DFT results

| formula | symmetry | case | method | remark | result |
|---|---|---|---|---|---|
| Cu3P2O8 | R3 | Sn substituting for P (site 1 of 2), 1 in 4 | r2SCAN+D3(BJ) | not the ground state | net spin moment of the cell 5 μB; largest spin moment on one atom 0.663 μB |
| Mn10FeNiCo8 | I4/mmm, tetragonal | - | DFT-PBEsol | - | net moment 1.99 μB/atom |
| ScHfRhCo | F-43m, cubic | - | DFT-HSE06 | - | density of states within about 0.4 eV of the Fermi level 0.311 states/eV per atom; spin polarisation near the Fermi level 59.16 %; largest spin moment on one atom 1.712 μB |
| MgGa2SnN4 | Pm, monoclinic | - | DSH | - | computed widest gap near the Fermi level 2.639 eV; computed gap between filled and empty levels 2.639 eV |
| GeBiSbTe4 | P2, monoclinic | neutral antisite Sb on the Bi sublattice (site 1 of 2), 28-atom simulation cell, with respect to the elemental phases | DFT-r2SCAN | - | defect formation energy 0.26 eV |
| RbCuFCl2 | I4/mcm, tetragonal | (100)-oriented surface, 7.3 Å thick layer | DFT (LDA) | doubtful: the k-mesh, or the interpolation on it, may be too coarse | density of states within about 0.2 eV of the Fermi level 0.201 states/eV per atom |
| Cd4SnS5 | I4/mmm | (100) surface, 7.7 Å film | DFT-r2SCAN | - | mean distance to the nearest neighbour 2.588 Å; distance between the film's outermost nuclei 7.233 Å; shortest distance between two atoms 2.548 Å |
| L12 TaCo3 | Pm-3m | Ru substituting for Ta, 1 in 8 | DFT-PBEsol | - | density of states within about 0.4 eV of the Fermi level 1.100 states/eV per atom |
| BeHgZn2Te4 | I-4, tetragonal | neutral Li at an interstitial site, supercell of 32 atoms | DFT-r2SCAN | - | largest shift of a host atom 0.374 Å |
| RhNbO4 | P2/c | (001) surface, 12.8 Å film | DFT-r2SCAN | - | surface energy 1.62 J/m2 |
| MgLaSi2 | I41/amd, tetragonal | neutral antisite Mg on the Si sublattice (3-fold site), 32-atom simulation cell, with respect to the elemental phases | DFT-r2SCAN | - | defect formation energy 0.90 eV |
| Ti4InN2S | P-6m2 | Cd substituting for In, 1 in 4 | PET-OMat-S (machine-learned potential) | - | substitution energy 0.28 eV |
| Cd4Hg3S6Se | R3m | neutral Hg vacancy (next to 1 S and 3 Se), 42-atom cell, from the pure elements | BEEF-vdW | doubtful: it includes the strain energy of another functional's geometry | defect formation energy 1.16 eV |
| TaNbNi | Fddd, orthorhombic | (100)-oriented surface, 5.0 Å thick layer | DFT-HSE06 | doubtful: it includes the strain energy of another functional's geometry | surface energy 2.58 J/m2 |
| PtAg | P-3m1, trigonal | - | r2SCAN+SOC | - | computed band gap 0.00 eV |
| ordered PbTe0.875Se0.125 | Fmm2, orthorhombic | - | DFT-HSE06 | doubtful: it includes the strain energy of another functional's geometry | energy of mixing from PbTe and PbSe in the Cmcm structure 5.830 meV/atom |
| CaPdIn5 | P4/mmm | Sn substituting for In (11-fold site), 1 in 20 | DFT-HSE06 | - | substitution energy 0.24 eV |
| La2Pd3IrSn4 | C222, orthorhombic | Zn replacing Pd (4-fold site), site fraction 1/9 | DFT-r2SCAN | - | lattice constant a 6.448 Å; lattice constant b 6.461 Å; lattice constant c 10.83 Å; mean distance from the doped site to its 4 nearest neighbours 2.648 Å; change in volume per atom 0.082 % |
| InGa5Sb3BiAs2 | Pm | - | DFT-r2SCAN | - | energy of formation -0.23 eV/atom |
| In3PAsSb | Pm, monoclinic | Si replacing As (site 1 of 2), site fraction 1/4 | PET-OMat-S+D3(BJ) (machine-learned potential) | - | substitution energy 1.22 eV |
| ordered Mg0.5Zn0.5Se | Pmn21, orthorhombic | (100)-oriented surface, 6.1 Å thick layer | DFT-HSE06 | - | mean distance to the nearest neighbour 2.445 Å; distance between the film's outermost nuclei 4.413 Å; shortest distance between two atoms 2.385 Å |
| ordered Sc0.25In0.5Al0.25N | P2/m, monoclinic | C replacing N (next to 2 Al, 3 In and 1 Sc), site fraction 1/16 | DFT-r2SCAN | - | lattice constant a 5.493 Å; lattice constant b 3.186 Å; lattice constant c 5.499 Å; mean distance from the doped site to its 6 nearest neighbours 2.257 Å; change in volume per atom 0.794 % |
| LaCoC | P21/c, monoclinic | (010)-oriented surface, 6.2 Å thick layer | HSE12s+SOC | - | ionization energy 2.48 eV |
| Hf2ZrNi4Sb4 | I-42m | Co substituting for Ni, 1 in 16 | DFT-HSE06 | - | computed widest gap near the Fermi level 0.787 eV; computed gap between filled and empty levels 0.787 eV; net spin moment of the cell 1 μB; largest spin moment on one atom 1.254 μB |
| Ca2ZnGa7 | P-4m2, tetragonal | neutral antisite Ga on the Ca sublattice, supercell of 30 atoms | TASK | - | density of states within about 0.4 eV of the Fermi level 0.213 states/eV per atom |
| ordered AlP0.4Sb0.6 | I-4m2, tetragonal | (100)-oriented surface, 8.3 Å thick layer | DFT (LDA) | doubtful: it includes the strain energy of another functional's geometry | surface energy 0.74 J/m2 |
| Mg2Ir2Si | P4/mbm, tetragonal | - | DFT-PBEsol | without LO-TO splitting | top optical phonon 445 cm-1 |
| anticotunnite Li2S | - | (010)-oriented surface, 3.8 Å thick layer | rVV10 | doubtful: it includes the strain energy of another functional's geometry | surface energy 0.57 J/m2 |
| Fe2CoNi3 | Cmmm, orthorhombic | (100)-oriented surface, 6.9 Å thick layer | DFT-HSE06 | doubtful: it includes the strain energy of another functional's geometry | surface energy 2.20 J/m2 |
| MgTa2O6 | P42/mnm, tetragonal | C replacing O (site 1 of 2), site fraction 1/24 | DFT-HSE06 | - | lattice constant a 4.748 Å; lattice constant c 9.193 Å; mean distance from the doped site to its 3 nearest neighbours 2.140 Å; change in volume per atom 1.137 % |
| MnAl2Ge | Cmcm, orthorhombic | (001)-oriented surface, 7.9 Å thick layer | DFT-PBEsol | - | density of states within about 0.2 eV of the Fermi level 0.435 states/eV per atom; spin polarisation near the Fermi level -48.63 %; largest spin moment on one atom 0.467 μB |
| RuCoPbO6 | P312 | (11-20) surface, 7.6 Å film | DFT-r2SCAN | doubtful | surface energy 0.82 J/m2 |